Calculated properties

[r2SCAN+rVV10] single tin adatom on suspended monolayer MoTe2 (1H polytype) without defects (remark: not checked against measurements; the top is a crossing of two electronic states; a trap on the path costs more to leave; assumes that the spin changes freely): through-sheet diffusion barrier from where the atom lands = 2.36 eV
[HSE06+rVV10 on r2SCAN+rVV10 geometries] Pb adatom on free-standing 1H-MoS2 monolayer with a θ = 21.8° 5-7 tilt GB featuring S-S bonds (remark: not checked against measurements): through-sheet diffusion barrier from where the atom lands = 2.59 eV
[rev-vdW-DF2 on r2SCAN+rVV10 geometries] one antimony atom on free-standing monolayer 1H-MoS2 with a vacancy of one molybdenum and three of its sulfur neighbours (cut from the upper face) (remark: not checked against measurements; leaving the opening costs more): crossing barrier from the upper face to the lower face, with the landed adatom as initial state = 1.14 eV, through-sheet diffusion barrier from below, starting at the landing site = 1.03 eV
[r2SCAN+rVV10] K single atom + V_Se(top) in free-standing GaSe monolayer (remark: not checked against measurements; may not be converged): crossing barrier from the upper face to the lower face, with the landed adatom as initial state = 3.72 eV, through-sheet diffusion barrier from below, starting at the landing site = 3.72 eV